{"compound": "Ca₃Cu₄Ge₄", "space_group": "Immm, no. 71", "method": "r2SCAN", "states at the Fermi level per eV per atom of its element (Ca 3d)": 0.31, "states at the Fermi level per eV per atom of its element (Cu 3d)": 0.14, "states at the Fermi level per eV per atom of its element (Ge 4s)": 0.025, "states at the Fermi level per eV per atom of its element (Ge 4p)": 0.53}
{"compound": "Ca2TiNbN4", "space_group": "P2/m", "method": "r2SCAN", "volume [Å³ per atom]": 11.8}